DFT results

According to SCAN, In5YN6 (space group P31m) (remark: doubtful) has a hole eff. mass (directional harmonic avg.) of 0.379 mₑ.
According to DFT (PBE), La$_4$O$_4$SSe (space group P2/m) has a hole eff. mass (directional harmonic avg.) of 1.276 mₑ.
At the DFT (PBE) level, SnTiSr$_2$O$_6$ (space group I4/m) (+1% uniaxial deformation along [001]) (remark: doubtful) shows a hole eff. mass (directional harmonic avg.) of 1.786 mₑ.
According to revPBE, Al$_2$GaScN$_4$ (space group P3m1) has a hole eff. mass (directional harmonic avg.) of 0.719 mₑ.
At the DFT (LDA) level, antimony(III) selenide (Sb$_2$Se$_3$) (space group Pnma) (+2% uniaxial deformation along [010]) shows a hole eff. mass (directional harmonic avg.) of 0.359 mₑ.
At the vdW-DF level, In$_2$ScYN$_4$ (space group Fmmm) (-1.5% uniaxial deformation along [010]) shows a hole eff. mass (directional harmonic avg.) of 0.538 mₑ, an energy relative to the unstrained structure of 1.779 meV/atom and a σ (uniaxial, tension positive) of -2.900 GPa.
According to rev-vdW-DF2, mercury(I) bromide (HgBr) (space group I4/mmm) (-1.6% uniaxial deformation along [100]) has a hole eff. mass (directional harmonic avg.) of 0.647 mₑ, an energy relative to the unstrained structure of 0.101 meV/atom and a σ (uniaxial, tension positive) of -0.056 GPa.
According to PBE+D3(BJ), InGaAl8P10 (space group Cm) (at the lattice parameters of InGaAl8As10) has a hole eff. mass (directional harmonic avg.) of 0.299 mₑ.
According to DFT (PBEsol), ordered Ge$_{0.1875}$Si$_{0.8125}$ (space group Cm) has a hole eff. mass (directional harmonic avg.) of 0.190 mₑ.
At the DFT (LDA) level, CuK$_5$Sb$_2$ (space group R$\bar{3}$m) (ε$_{biax}$ = -1.2% in the (0001) plane) (remark: doubtful) shows a hole eff. mass (directional harmonic avg.) of 1.064 mₑ.
According to rVV10, ordered W$_{0.25}$Mo$_{0.75}$Te$_2$ (space group Imm2) (-0.75% uniaxial deformation along [001]) (remark: doubtful) has a hole eff. mass (directional harmonic avg.) of 1.473 mₑ.
According to DFT (PBEsol), SrAl2HfO6 (space group P4/mmm) (remark: doubtful) has a hole eff. mass (directional harmonic avg.) of 1.700 mₑ.
At the DFT (PBEsol) level, Ta$_2$SrBa$_3$O$_9$ (space group P6$_3$/mmc) (ε$_{biax}$ = -0.8% in the (10$\bar{1}$0) plane) shows a hole eff. mass (directional harmonic avg.) of 2.502 mₑ, an energy relative to the unstrained structure of 1.202 meV/atom and a mean in-plane stress σ$_∥$ (positive = tensile) of -1.276 GPa.
According to DFT (PBE), AlGa$_2$InAs$_4$ (space group Cm) (+1.5% axial strain along [001] at fixed cross-section) has a hole eff. mass (directional harmonic avg.) of 0.089 mₑ.
According to DFT (PBE), scandium sesquiselenide (Sc$_2$Se$_3$) (space group Pnma) (remark: doubtful: the gap is so narrow that the bands may be inverted) has a hole eff. mass (directional harmonic avg.) of 0.560 mₑ.
According to DFT (PBEsol), ZrAl$_2$BaO$_6$ (space group R32) has a hole eff. mass (directional harmonic avg.) of 1.026 mₑ.
According to GLLB-SC, AlB$_2$N$_3$ (space group P6$_3$/mmc) (external pressure of 6 GPa) has a hole eff. mass (directional harmonic avg.) of 1.355 mₑ.
According to DFT (PBE), NaLi$_2$As (space group Fm$\bar{3}$m) has a hole eff. mass (directional harmonic avg.) of 0.268 mₑ, a G$_{VRH}$ of 24.13 GPa, a Young's modulus (Voigt–Reuss–Hill average) of 58.52 GPa, an elastic modulus C$_{11}$ of 60.15 GPa and an elastic modulus C$_{12}$ of 20.82 GPa.
At the DFT (LDA) level, ZnSc$_2$SiO$_6$ (space group P2$_1$/c) (sheared by +2.25% between the [100] and [010] axes) (remark: doubtful) shows a hole eff. mass (directional harmonic avg.) of 2.304 mₑ.
According to DFT (r2SCAN), Al$_2$InP$_3$ (space group P3m1) (ε$_{biax}$ = -3.6% in the (0001) plane) has a hole eff. mass (directional harmonic avg.) of 0.339 mₑ, an energy relative to the unstrained structure of 33.84 meV/atom and a mean in-plane stress σ$_∥$ (positive = tensile) of -7.102 GPa.
According to DFT (r2SCAN), RuLaSr$_2$O$_6$ (space group R$\bar{3}$) (remark: not the ground state) has a hole eff. mass (directional harmonic avg.) of 3.750 mₑ and a maximum local spin moment of 1.645 μ_B.
According to DFT (PBEsol), a 2D sheet of ordered Sn$_{0.75}$Ge$_{0.25}$S$_2$ (+2% uniaxial strain along the shortest lattice vector) has a hole eff. mass (directional harmonic avg.) of 0.546 mₑ, an energy relative to the unstrained structure of 2.955 meV/atom and a uniaxial stress (tension positive) of 1.346 N/m.
According to PW91, Zr$_2$ScNaO$_6$ (space group I$\bar{4}$2m) has a hole eff. mass (directional harmonic avg.) of 1.287 mₑ.
At the DFT (PBE) level, InGaO3 (space group Cm) (-2.4% uniaxial strain along [010]) shows a hole eff. mass (directional harmonic avg.) of 3.884 mₑ, an energy relative to the unstrained structure of 4.213 meV/atom and a σ (uniaxial, tension positive) of -4.515 GPa.